Calculated properties

Task: estimate the DFT (PBEsol) result for diffusion of the Ni vacancy along the coincidence interface of Si-terminated NiSi2(111) with Ta-terminated WC-type TaN(0001) (matched at 7:12 surface cells, rotated by 10.9°, TaN strained by -1% and -1%) (remark: the same calculation in r2SCAN missed its lab check; an idealized interface).
Answer: defect segregation energy with respect to bulk NiSi₂ (negative = bound) -0.43 eV